DFT results

Crystal	Symmetry	Case	Theory	Result
SrFe4Am3O12	Pm	-	r2SCAN+U	minimum iron–oxygen bond distance d$_{min}$ 1.97 Å; minimum americium–oxygen bond distance d$_{min}$ 2.30 Å; minimum strontium–oxygen bond distance d$_{min}$ 2.46 Å
Ba5RhPd	C2/c	-	r2SCAN meta-GGA	ΔE$_f$ -0.23 eV/atom
C$_{14}$H$_{10}$N$_6$	P$\bar{1}$, no. 2	-	r2SCAN+rVV10	ΔE$_f$ 0.10 eV/atom
FeRuIr$_3$	C2/m, no. 12	-	r2SCAN meta-GGA	ΔE$_f$ -0.05 eV/atom
Ba$_5$Al$_5$P	P$\bar{6}$m2, no. 187	-	r2SCAN meta-GGA	bare plasma frequency ω$_{pl}$ 0.89 eV; v$_F$,rms 2.30 ×10⁵ m/s; ρ$_{0λ}$ product 152 ×10⁻¹⁶ Ω m²; minimum plasma energy ħω_p 0.77 eV; maximum plasma frequency 0.94 eV; product of resistivity and electron mean free path along the most favourable axis 141 ×10⁻¹⁶ Ω m²
Sc$_5$Pd$_4$Ag	P4/mmm, no. 123	-	r2SCAN meta-GGA	ρλ along the worst axis 10.7 ×10⁻¹⁶ Ω m²
NaLiAc2Te4	P2/m	-	r2SCAN+rVV10	mean atomic volume 35.0 Å³/atom
RbGdTe2	R-3m	-	r2SCAN+rVV10	VB1–VB2 splitting in the spin channel of the VBM 0.00 eV
Ba3In2O4S2	I4/mmm	-	r2SCAN with spin–orbit coupling	valence-band spin splitting 0.00 meV; k-linear spin-splitting coefficient of the valence band 0.00 eV Å; conduction-electron spin splitting 0.00 meV; spin-splitting coefficient α$_{CB}$ 0.00 eV Å
La$_4$BiSb$_2$	I$\bar{4}$2d, no. 122	-	r2SCAN+rVV10	minimum lanthanum–antimony bond distance d$_{min}$ 3.21 Å; minimum lanthanum–bismuth bond distance d$_{min}$ 3.28 Å
MgV3O4F4	Pm	-	r2SCAN+U	magnetisation μ$_{0M}$ 0.42 T
NiCu$_5$	Amm2, no. 38	-	r2SCAN meta-GGA	principal EFG component V$_{zz}$ at the Ni site 0.62 ×10²¹ V/m²; EFG asymmetry (Ni) 0.30; Ni NQCC (absolute value) 2.43 MHz; maximum nickel nuclear quadrupole resonance (NQR) frequency 1.23 MHz
TlAgZrF6	P312	-	HSE06 hybrid DFT	calculated direct gap E$_g$^dir 5.50 eV; calculated band-gap energy (incl. SOC) 5.21 eV; calculated E$_g$^dir (with SOC) 5.30 eV
Ti$_2$SbS	R3m, no. 160	-	r2SCAN meta-GGA	minimum titanium–sulfur bond distance d$_{min}$ 2.41 Å; minimum titanium–antimony bond distance d$_{min}$ 2.82 Å
La$_2$IrPdZn	P4/nmm, no. 129	-	r2SCAN meta-GGA	number of 4d electrons per palladium atom in filled states 9.4; centre of gravity of the occupied Pd 4d states with respect to the Fermi energy -3.25 eV; number of 3d electrons per zinc atom in filled states 10; centre of gravity of the occupied Zn 3d states with respect to the Fermi energy -7.46 eV
Mn$_2$Sb$_2$O$_7$	Fd$\bar{3}$m, no. 227	antimony-121 Mössbauer spectra	r2SCAN meta-GGA	Sb Mössbauer isomer shift with respect to InSb 8.90 mm/s; Sb quadrupole interaction eQV_zz -0.20 mm/s; principal EFG component V$_{zz}$ at the Sb site 0.45 ×10²¹ V/m²; EFG asymmetry (Sb) 0.01